formula & space group & case & theory & remark & result \\
\hline
baddeleyite-type hafnium oxide & - & - & rev-vdW-DF2 & - & ΔE(Pbca − this structure) 0.010 eV per atom \\
amorphous SiO2 with 4.1 OH per nm² & - & band of the bend of OH bonded to Hf and Si (mixed with the Si-O stretch of O bonded to Hf and Si; the higher in wavenumber of 2 such; one mode per cell) at the reacting site before the step O-H* + (O)2HfCl2* → (O)3HfCl* + HCl (earlier: HfCl4 binds at O-H and loses Cl as HCl, then the grafted group loses Cl as HCl to another O-H), 1.5 nm² cell & rev-vdW-DF2 & not checked against measurements; one small patch, and a learned potential made the glass & out-of-plane IR intensity per cell 67 km/mol \\
Ge$_4$Ir & P3$_1$21 & r2SCAN structure & r2SCAN + Boltzmann transport with a constant mean free path & not checked against measurements & orbital magnetoresistance with the field perpendicular to the current (three-axis average, field × mean free path = 100 T nm) 2.5 %; orbital magnetoresistance with the field perpendicular to the current (three-axis average, field × mean free path = 1000 T nm) 100 %; longitudinal orbital magnetoresistance Δρ/ρ at Bℓ = 100 T nm, averaged over three axes 1.4 %; longitudinal orbital magnetoresistance Δρ/ρ at Bℓ = 1000 T nm, averaged over three axes 40 % \\
tantalum at the Σ5 (310)[001] symmetric tilt grain boundary in bcc molybdenum & - & one solute atom per 0.78 nm² & RPBE & only its sign in r2SCAN was checked against measurements & Δ(2γ_int) per solute atom in the Rice-Wang model, solute in the as-cleaved position (negative = embrittling) 0.13 eV \\